monoclinic Sn5Si4Ge (Cm) was studied in GFN1-xTB (tight binding), where its mixing energy relative to SnGe and SnSi in the Cm structure equals -30.82 meV per atom.